[r2SCAN] Fe₁₃Ni₃ (space group Amm2): spontaneous magnetization = 2.41 T, P(E_F) = -60 %
[r²SCAN+rVV10] Rb2Cu2MnTe4 (space group C2/m): spontaneous magnetization = 0.16 T, P(E_F) = 46 %
[r²SCAN+U] CoFeCrO₄ (space group Imma): spontaneous magnetization = 0.16 T [experiment: CoFeCrO4 (spinel, Fd-3m): saturation moment per atom = 0.143 μB (4 K)]
[r2SCAN] YCoP (space group P63/mmc): spontaneous magnetization = 0.12 T, P(E_F) = -24 %
[r²SCAN+rVV10] Tl₃CrU₂S₆ (space group C2/m): spontaneous magnetization = 0.35 T, P(E_F) = 100 %
[r2SCAN] VCrMn₂ (space group P4/mmm): spontaneous magnetization = 0.20 T, P(E_F) = 71 %
[r2SCAN] Pu2Mo3Si4 (space group P21/c): spontaneous magnetization = 0.73 T, P(E_F) = 47 %
[r2SCAN] Cr₂₃C₆ (space group Fm3̄m): spontaneous magnetization = 0.064 T, P(E_F) = 7 %
[r²SCAN+rVV10] FeZr₆Cl₁₅ (space group Im3̄m): spontaneous magnetization = 0.022 T
[r2SCAN] La₃Ga₄AmO₁₂ (space group Pm): spontaneous magnetization = 0.30 T
[r²SCAN+U] CaAg₂CoF₆ (space group P2₁/c): spontaneous magnetization = 0.25 T
[r²SCAN+U] Ag7FeF12 (space group R-3): spontaneous magnetization = 0.12 T, P(E_F) = 99 %
[r2SCAN] La₅ZnSn₂ (space group I4/mcm): spontaneous magnetization = 0.048 T, P(E_F) = 17 %
[r2SCAN] MoCrCo₂ (space group Fm3̄m): spontaneous magnetization = 1.37 T, P(E_F) = 66 %
[r2SCAN] LaAlNpO6 (space group P-31c): spontaneous magnetization = 0.093 T
[r2SCAN] Y₃Co₃Al (space group Cmcm): spontaneous magnetization = 0.23 T, P(E_F) = 7 %
[r²SCAN+U] K₃MgTi₇O₁₆ (space group P1): spontaneous magnetization = 0.032 T
[r2SCAN] C15 ScCo₂: spontaneous magnetization = 0.60 T, P(E_F) = -61 %
[r²SCAN+rVV10] Na₃Ce₃GeS₈ (space group R3̄m): spontaneous magnetization = 0.032 T, P(E_F) = 90 %
[r2SCAN] Hf2CoIr (space group P4/mmm): spontaneous magnetization = 0.28 T, P(E_F) = 51 %
[r2SCAN] CoPd₆Au (space group P4/mmm): spontaneous magnetization = 0.39 T, P(E_F) = -53 %
[r2SCAN] Li₃Eu₂NbN₄ (space group C2/c): spontaneous magnetization = 1.19 T
[r2SCAN] La2Y2Ag (space group I4/mmm): spontaneous magnetization = 0.094 T, P(E_F) = 28 %
[r²SCAN+U] NaBa₄Mn₂O₉ (space group P321): spontaneous magnetization = 0.24 T, P(E_F) = 100 %
[r2SCAN] Y₄FeGa₁₂ (space group Im3̄m): spontaneous magnetization = 0.071 T, P(E_F) = -38 %
[r2SCAN] LaMn2Ni3 (space group P6/mmm): spontaneous magnetization = 1.05 T, P(E_F) = -34 %
[r²SCAN+rVV10] Ce4UO8S2 (space group R-3m): spontaneous magnetization = 0.097 T, P(E_F) = 100 %
[r2SCAN] La₃Y₃Au₄ (space group Amm2): spontaneous magnetization = 0.019 T, P(E_F) = 4 %
[r2SCAN] CuZnMo₂O₈ (space group P1): spontaneous magnetization = 0.068 T
[r²SCAN+U] Lu₂Co(SO₄)₂(TeO₃)₂ (space group P1̄): spontaneous magnetization = 0.12 T
[r2SCAN] YTiMnSi₂ (space group I4̄m2): spontaneous magnetization = 0.23 T, P(E_F) = -37 %
[r²SCAN+U] cerium oxide fluoride (space group P4/nmm): spontaneous magnetization = 0.25 T